DFT results

[r²SCAN] RbCrSnSe4 (Pm), neutral vacant Se site (site 1 of 4), 28-atom supercell, referenced to the pure elements (remark: doubtful: the cells may differ in a second way, such as a distortion that only some of them made, so their differences needn't come from the stated change): formation energy E_f = 1.7 eV
[PET-OMat-S+D3(BJ) (machine-learned potential)] ordered Sn0.5GeSi1.5N4 (Imm2), neutral vacant N site (next to 1 Ge and 3 Si), 28-atom supercell, referenced to the pure elements: formation energy E_f = 3.7 eV
[vdW-DF2] Ti2VCN2 (I4mm), neutral vacant C site, 30-atom supercell, referenced to the pure elements: formation energy E_f = 1.0 eV
[SevenNet-l3i5 (machine-learned potential)] ordered ZnSi0.5Ge0.5P2 (I-4), neutral vacant Zn site (site 2 of 2), 40-atom supercell, referenced to the pure elements: formation energy E_f = 1.7 eV
[SevenNet-0 (machine-learned potential)] Ga3P2As (C2/m), neutral vacant Ga site (next to 1 Ga and 3 P), 36-atom supercell, referenced to the pure elements: formation energy E_f = 1.7 eV
[LDA] KBaVF6 (P3m1), neutral Cu in an interstitial position, 27-atom supercell, referenced to the pure elements (remark: doubtful: it includes the strain energy of another functional's geometry): formation energy E_f = 3.2 eV
[GGA-PBEsol] Ru4Al3B2 (P4/mmm), neutral Al vacancy (next to 8 Ru), 36-atom cell, from the pure elements (remark: doubtful): formation energy E_f = 3.6 eV
[r²SCAN] ScHf3Zn8 (P3m1), neutral vacant Zn site (site 4 of 4), 36-atom supercell, referenced to the pure elements: formation energy E_f = 2.0 eV
[GGA-PBEsol] Y6IrO12 (R-3), neutral vacant O site (next to 4 Y), 38-atom supercell, referenced to the pure elements: formation energy E_f = 2.5 eV
[SCAN+rVV10] ordered K1.5Na0.5PO3F (P-3m1), neutral vacant F site, 42-atom supercell, referenced to the pure elements (remark: doubtful: it includes the strain energy of another functional's geometry): formation energy E_f = 5.6 eV
[HSE] Pt2BiSb (P-6m2), neutral vacant Pt site, 32-atom supercell, referenced to the pure elements (remark: doubtful: it includes the strain energy of another functional's geometry): formation energy E_f = 0.8 eV
[GGA-PBEsol] Ba3CaSn2O9 (P-3m1), neutral vacant Ba site (site 1 of 2), 30-atom supercell, referenced to the pure elements: formation energy E_f = 9.6 eV
[r²SCAN] Mg6ZnGa (Amm2), neutral vacant Zn site, 32-atom supercell, referenced to the pure elements: formation energy E_f = 0.9 eV
[HSE] ordered PtGe0.5Si0.5 (Pmc2_1), neutral vacant Ge site (site 1 of 2), 32-atom supercell, referenced to the pure elements (remark: doubtful: it includes the strain energy of another functional's geometry): formation energy E_f = 1.1 eV
[SevenNet-l3i5 (machine-learned potential)] InAl5 (P4/mmm), neutral In-on-Al antisite (site 3 of 3), supercell of 54 atoms, under indium-rich conditions: formation energy E_f = 0.3 eV
[r²SCAN] ordered NaGaS0.5Se1.5 (C2), neutral vacant Ga site, 48-atom supercell, referenced to the pure elements (remark: doubtful: it includes the strain energy of another functional's geometry): formation energy E_f = 4.0 eV
[OFR2] Pd5Au2Ag (Pbam), neutral vacant Pd site (site 3 of 3), 32-atom supercell, referenced to the pure elements (remark: doubtful: it includes the strain energy of another functional's geometry): formation energy E_f = 1.2 eV
[MACE-MPA-0 (machine-learned potential)] CsMnVCl6 (P312), neutral vanadium self-interstitial, 27-atom supercell, referenced to the pure elements: formation energy E_f = 1.3 eV
[r²SCAN] ZnSnGe2O7 (C2), neutral O vacancy (site 1 of 4), 33-atom cell, from the pure elements: formation energy E_f = 3.3 eV
[SevenNet-l3i5 (machine-learned potential)] Sc5In2Al (I4/mmm), neutral vacant Sc site (next to 2 Al, 4 In and 6 Sc), 32-atom supercell, referenced to the pure elements: formation energy E_f = 1.3 eV
[GGA-PBEsol] TaRu3Si2 (P4/mmm), neutral Ta-on-Ru antisite (14-fold site), 24-atom cell, from the pure elements: formation energy E_f = 1.7 eV
[N12] ordered TiMnRhGa0.5Al0.5 (P-4m2), neutral Al-on-Ga antisite, 32-atom supercell, referenced to the pure elements (remark: doubtful: it includes the strain energy of another functional's geometry): formation energy E_f = -0.2 eV
[PET-OMAD-S (machine-learned potential)] Zr5Pb3Te (P6_3/mcm), neutral vacant Zr site (8-fold site), 36-atom supercell, referenced to the pure elements: formation energy E_f = 1.9 eV
[GGA-PBEsol] ordered Cd0.25Zn0.75S0.75Se0.25 (Cm), neutral O in an interstitial position, 32-atom supercell, referenced to the pure elements: formation energy E_f = 0.0 eV
[r²SCAN] TaNb4Ga3 (C2/c), neutral vacant Ta site, 32-atom supercell, referenced to the pure elements: formation energy E_f = 2.5 eV
[rVV10] Zr2SnPtSe8 (P3m1), neutral O in an interstitial position, 36-atom supercell, referenced to the pure elements: formation energy E_f = -1.9 eV
[HSE] AgCu3Al2 (P3m1), neutral vacant Ag site, 54-atom supercell, referenced to the pure elements (remark: doubtful: it includes the strain energy of another functional's geometry): formation energy E_f = 0.4 eV
[MACE-MPA-0 (machine-learned potential)] ordered Sn6Ge0.5Si0.5O8 (P3m1), neutral vacant O site (site 6 of 8), 30-atom supercell, referenced to the pure elements: formation energy E_f = 3.9 eV
[r2SCAN+SOC] ScPd14Zn (P4/mmm), neutral Pd vacancy (site 3 of 5), 32-atom cell, from the pure elements (remark: doubtful: it includes the strain energy of another functional's geometry): formation energy E_f = 1.5 eV
[HSE] Sr2SbSnAs (P-1), neutral Sr-on-Sb antisite, 30-atom cell, from the pure elements (remark: doubtful: it includes the strain energy of another functional's geometry): formation energy E_f = 1.3 eV
[GGA-PBEsol] BaSn2O3 (Pca21), neutral Sn vacancy (site 2 of 2), 24-atom cell, from the pure elements: formation energy E_f = 2.2 eV
[HSE] InGa5As5Sb (Pm), neutral As self-interstitial, 24-atom supercell, referenced to the pure elements (remark: doubtful: it includes the strain energy of another functional's geometry): formation energy E_f = 3.3 eV